Calculated properties

When the decomposition of adsorbed SiClOCH(CH2N(CH3)2)(CH3) to adsorbed dmap and adsorbed SiCl on the Ni/Si-terminated (111) surface of NiSi (dmap: 1-dimethylamino-2-propoxide) is calculated with harmonic transition-state theory on RPBE//rev-vdW-DF2 (remark: the saddle has no imaginary mode on a rigid slab; the barrier may be too low, as DFT didn't follow the whole path), the 200 °C forward rate constant, log10(k/s⁻¹) is 8.6, the 300 °C forward rate constant, log10(k/s⁻¹) is 9.3, the 400 °C forward rate constant, log10(k/s⁻¹) is 9.8 and the log10 k_b (s⁻¹ per site, unit coverages) at 300 °C is 3.6.
When loss of neutral H2O on electron ionization of gas-phase In(OH2) to leave In⁺ and 2 free electrons is calculated with PBE0-D3(BJ)//ωB97X-D3(BJ) (remark: not checked against measurements), the 0 K thermochemical limit for the reaction is 5.96 eV.
We ran ωB97X-D3(BJ) on the gas-phase ligand exchange GaF3 + BCl3 → GaClF2 + BCl2F and found that its Ga–F interatomic distance for the bond that reacts in the first reactant is 1.73 Å, its BO_Mayer(Ga–F) of the reacting bond in reactant 1 is 1.06, its Hirshfeld partial charge on the Ga atom of the first reactant is 0.83 e, its bond distance d(B–Cl) (reactant 2, reacting bond) is 1.74 Å, its MBO of the reacting B–Cl bond in reactant 2 is 1.33 and its Hirshfeld charge on B in the second reactant is 0.16 e.
When the reaction Ni* + 2 Cl* + N2H4(g) → Ni vacancy + NiCl2(N2H4)(g) at a top Ni atom (originally bonded to 5 Cl) on NiCl2(10-14) facet (1.44 nm² cell) is calculated with RPBE//r2SCAN+rVV10 (remark: not checked against measurements), the overall reaction energy per atom removed is 0.51 eV.
We ran PBEsol on r2SCAN+rVV10 geometries on a free-standing (100) film of 2 cation layers cut from rutile (P42/mnm) TiO2 (bare) (remark: not checked against measurements; the film left that phase as it relaxed, and what it became depends on the search; these methods wrongly put other TiO2 phases below rutile) and found that its formation energy from the bulk rutile polymorph (P42/mnm) is 594.9 meV per cation.
When the reaction TaF5(g) + SiH2Cl2(g) → Ta(SiHCl2)F4(g) + HF(g) is calculated with PW6B95-D3(BJ)//ωB97X-D3(BJ) (remark: not checked against measurements), the molar reaction enthalpy Δ_rH at T = 298 K is 171.6 kJ mol⁻¹.
When the gas-phase dissociation AlCl(NEt2)⁻ → AlCl + NEt2⁻ is calculated with ωB97M-V//ωB97X-D3(BJ) (remark: not checked against measurements), the fragmentation energy at 0 K is 2.86 eV.
We ran HSE06 hybrid DFT on Ca-doped m-Hf0.5Zr0.5O2 (space group P21/c), 3.12 cat.% Ca, with 1.56% compensating and 3.12% uncompensated vacancies on the O sites (stress-free, one quasi-random Zr16Hf15CaO61 cell) (remark: not checked against measurements) and found that its shortest pseudocubic lattice parameter is 5.138 Å, its middle pseudocubic lattice parameter is 5.183 Å and its longest pseudocubic lattice constant is 5.317 Å.
When rock-salt zirconium monophosphide is calculated with RPBE (remark: not checked against measurements), the squared Drude plasma energy is 41.0 eV².
When a Zn atom (bonded to 3 O; 2.13 Å from the defect) at an O vacancy (charge +2; the missing O was bonded to 1 Ga and 2 Zn; nearest metals Zn at 2.1 Å, Ga at 2.5 Å, Zn at 2.5 Å, Ga at 2.6 Å and Ga at 3.7 Å) in a-GaZnO (Ga:Zn = 1:2) is calculated with LAK on r2SCAN geometries (remark: such values missed their lab check; a learned potential made the glass), the zinc-67 quadrupolar coupling C_Q is 55.1 MHz.
When a Ga atom (bonded to 5 O; to 4 O without the defect; 2.80 Å from the defect) at interstitial H (charge +1; as a hydroxyl; nearest metals Ga at 2.4 Å, Ga at 2.5 Å, Ga at 2.5 Å, Ga at 2.7 Å and Ga at 2.8 Å) in am-Ga2O3 is calculated with r2SCAN meta-GGA (remark: not checked against measurements; a learned potential made the glass; without the cell's charged background, about 0.2 eV higher per unit of positive charge; with the core hole its sign may differ), the initial-state contribution to the Ga 1s binding energy shift from the average over Ga atoms in the defect-free film is 0.03 eV and the Ga 1s BE shift (initial state only, same atom, defective minus pristine) is 0.17 eV.
When Cl2 over Ir(111) partly covered by a (2×2) O adlayer of one-quarter monolayer in fcc threefold hollows (coverage 0.98 per nm², reacted: split into 2 × Cl (on Ir), 1 Cl-Cl bond opened) is calculated with r2SCAN+rVV10 (remark: not checked against measurements; other products may be lower), the reactive adsorption energy from the gas (negative if exothermic) is -3.27 eV.
We ran r2SCAN+rVV10 on the band of the O-H stretch of weakly hydrogen-bonded OH bonded to two Al and Hf (2 modes per cell) at the reacting site after the step O-H* + O-HfCl3* → (O)2HfCl2* + HCl (earlier: HfCl4 binds at O-H and loses Cl as HCl) on hydroxyl-terminated α-Al2O3(0001) (15.3 μ-OH/nm²) (1.4 nm² cell) (remark: the product may have lower forms) and found that its mean bond length ⟨r⟩ of the stretching bonds is 0.969 Å, its axial component of the bond's Cartesian interatomic force constant is 45.4 eV/Å² and its hydrogen-bond length from H to Cl or O is 2.31 Å.
When the reaction Al(hfac)2* + F* + Hhfac(g) → Al(hfac)3* + HF(g) at a top Al atom (originally bonded to 5 F) on α-AlF3(11-20) (1.39 nm² cell) is calculated with HSE06-D3(BJ)//r2SCAN+rVV10 (remark: not checked against measurements; a state may be metastable), the energy change on ligand uptake is 1.59 eV.
We ran r2SCAN ΔSCF on HSE06 geometries on an O atom (bonded to 2 Si at 1.63 to 1.65 Å with an angle of 122°; 5.6 Å into the amorphous SiO2 from the interface) in a stack of crystalline Si(001) with a nitrided SiO2 overlayer (remark: atoms' shifts narrowly missed their lab check; one small model of the interface) and found that its O 1s binding energy shift relative to the average inside the amorphous SiO2 is -0.05 eV.
We ran r2SCAN with HSE06 band edges + a hydrogenic model with r2SCAN's band mass on N_C in 4H-silicon carbide (on the 2b site with 4 Si neighbours at a mean 1.88 Å, in the growth that favours it most, with chemical potentials relative to the elements of -2.23 eV for N and -0.59 eV for C) (remark: not checked against measurements) and found that its defect formation energy at the valence band maximum (q = 0) is 1.89 eV.
When an isolated pair of neutral Sn and W atoms (lowest electronic state found, relative to the separate atoms) is calculated with scalar-relativistic Hartree-Fock (remark: not checked against measurements), the pair potential V(r) at r = 0.9 Å is 452.9 eV and the pair potential V(r) at r = 1 Å is 288.2 eV.
When H_i in gallium(III) phosphide (charge +1, no free-carrier scattering, 1e20 defects/cm³) is calculated with HSE06 (partly with r2SCAN force constants) + T-matrix and Boltzmann transport (remark: the same calculation in r2SCAN missed its lab check on dopants that give free carriers; the defect's scattering is probably a little low; rough, as an atom is too loosely held to be harmonic), the phonon thermal conductivity at 200 K is 50.0 W m⁻¹ K⁻¹, the phonon thermal conductivity at 400 K is 28.8 W m⁻¹ K⁻¹ and the phonon thermal conductivity at 600 K is 20.9 W m⁻¹ K⁻¹.
When ZrO2:Sc,F (antipolar Pbca, Sc = 6.25% of cations, F = 3.12% of anions) (stress-free, one quasi-random Zr30Sc2O62F2 cell) is calculated with DFT (PBEsol) (remark: not checked against measurements), the energy difference from the polar Pca2_1 phase, E − E(Pca2_1) is -10.0 meV per formula unit.
We ran r2SCAN meta-GGA on Na_i in boron nitride (space group F-43m) (charge +1) and found that its Na-B bond length (4 nearest B atoms) is 1.79 Å, its Na–B bond-stretching force constant (4 nearest B neighbours) is 17.5 eV/Å², its Na-N bond length (6 nearest N atoms) is 1.91 Å and its Na–N bond-stretching force constant (6 nearest N neighbours) is 14.8 eV/Å².
When rs-GaN with 16.7 cation% Zn and 8.33 cation% Nb (stress-free, one quasi-random Ga36Zn8Nb4N48 cell) is calculated with r2SCAN+rVV10, the mean Ga charge state from Bader partitioning, positive for electron loss is 1.74 e, the mean Nb charge state from Bader partitioning, positive for electron loss is 2.47 e, the mean Zn charge state from Bader partitioning, positive for electron loss is 1.20 e and the mean N charge state from Bader partitioning, positive for electron loss is -1.71 e.
When gaseous CH2BrI⁻ (doublet, in loosely held pieces, anion of: bromoiodomethane) is calculated with ωB97X-D3(BJ), the Hirshfeld atomic charge of C is -0.14 e, the Hirshfeld charge per H atom is 0.05 e, the Hirshfeld atomic charge of Br is -0.08 e, the Hirshfeld atomic charge of I is -0.88 e, the spin population (Hirshfeld) of the carbon atom is 0.74 and the Hirshfeld spin density on each hydrogen atom is 0.04.
We ran scalar-relativistic MP2 on a pair of neutral Mn and Sn atoms in vacuum (lowest electronic state found, relative to the separate atoms) (remark: not checked against measurements) and found that its pair potential V(r) at r = 1.6 Å is 14.10 eV, its pair potential V(r) at r = 1.8 Å is 5.987 eV, its pair potential V(r) at r = 2 Å is 2.042 eV, its pair potential V(r) at r = 2.2 Å is 0.170 eV and its pair potential V(r) at r = 2.4 Å is -0.650 eV.
We ran LAK on r2SCAN geometries on an O atom (bonded to 2 Ga and 1 Zn; 2.95 Å from the defect) at an O vacancy holding one H (charge +1; as H on metal; the missing O was bonded to 2 In, 1 Ga and 1 Zn; nearest metals In at 2.0 Å, Zn at 2.2 Å, In at 2.8 Å, Ga at 3.3 Å and Ga at 3.5 Å) in amorphous InGaZnO4 quenched at 270 K/ps (remark: such values missed their lab check; a learned potential made the glass; includes a lasting rearrangement of the glass) and found that its ¹⁷O quadrupolar coupling constant C_Q is 4.86 MHz.
We ran DFT (PBEsol) on a rutile cell of 8 TiO2 formula units with 2 Ti replaced with Al and 1 O atom removed (lowest arrangement found, (110) film at +1% biaxial strain, space group Cm, the ideal rutile cell's axes a ≤ b) (remark: not checked against measurements) and found that its a-axis lattice constant is 4.556 Å, its b-axis length is 4.556 Å, its c-axis length is 2.978 Å, its V_cell/Z is 30.90 Å^3 and its largest deviation of α, β or γ from 90° is 1.0 °.
When V_Se–Cl_Se in 2H-tungsten diselenide (2H polytype, at the measured lattice, charge +1, atom: W with 1 Cl at 2.43 Å and 4 Se at 2.52 to 2.53 Å, 2.4 Å from the defect) is calculated with HSE06 ΔSCF on r2SCAN geometries (remark: such values missed their lab check, which had only other elements), the ΔE_B(W 4f) relative to the perfect crystal is 0.70 eV.
We ran LAK on r2SCAN geometries on an O atom (bonded to 1 In and 2 Ga; 2.77 Å from the defect) at an O vacancy holding one H (charge -1; as H on metal; the missing O was bonded to 1 In and 3 Ga; nearest metals Ga at 1.5 Å, Ga at 2.1 Å, Ga at 2.1 Å, In at 2.3 Å and In at 3.5 Å) in a-InGaO (In:Ga = 1:5) (remark: such values missed their lab check; a learned potential made the glass; metals trap two of the electrons, and in HSE06 such forms are almost never as stable as charge +1) and found that its ¹⁷O quadrupolar coupling constant C_Q is 4.72 MHz.
When In- and Nb-codoped o-ZrO2 (Pca2₁), In at 6.25% and Nb at 6.25% of the cation sublattice (stress-free, one quasi-random Zr28In2Nb2O64 cell) is calculated with HSE06 hybrid DFT, the mean strain-clamped static permittivity, electronic plus ionic is 25.6, the static relative permittivity ε_r along the long axis a at constant strain is 21.2, the b-axis static k value at fixed strain is 27.9 and the low-frequency dielectric constant along [001], the polar axis, at constant strain is 27.7.
We ran r2SCAN+rVV10 on layered hexagonal (held flat) Al0.67Sc0.33N with La on 16.7% of the cation sites (clamped to the wurtzite phase's (0001) plane at +3% biaxial strain, one quasi-random Al24Sc16La8N48 cell) and found that its V per cation is 25.03 Å^3, its lattice parameter ratio c/a is 1.326 and its mean biaxial stress (tension positive) is -4.6 GPa.
We ran DFT (PBEsol) on anatase TiO2 with 1 Be for Ti and 2 interstitial H in 8 formula units (lowest arrangement found, stress-free) (remark: the same calculation in r2SCAN+rVV10 missed its lab check; the rutile cell is partly reconstructed; these methods wrongly put other TiO2 phases below rutile) and found that its energy with the rutile phase taken as zero is 16.0 meV per formula unit.
When tetragonal (P42/nmc) HfO2 with Si on 3.12% of the cation sites and uncompensated vacancies on 1.56% of the O sites (stress-free, one quasi-random Hf31SiO63 cell) is calculated with DFT-LDA (remark: not checked against measurements; the cell is held, and may deform if free), the mean optical dielectric constant is 5.36.
We ran RPBE on rescaled rev-vdW-DF2 geometries on a substitutional Ru impurity at a lattice site 3.9 Å beneath the (100) surface of Pd (remark: the same calculation in rev-vdW-DF2 missed its lab check on pure metals) and found that its substitutional energy of Ru at the Pd site (μ_Ru and μ_Pd from the pure solids) is 0.49 eV.